Simulation summary

formula, space group, case, theory, half the trace of the surface stress tensor (tensile positive) [N/m]
RhScSi₂(1 0 0) surface, Pnma, "terminated by Si (out of ScSi), with Sc (out of ScSi), Rh, Si, Si, Rh and ScSi beneath", DFT-r2SCAN, 1.1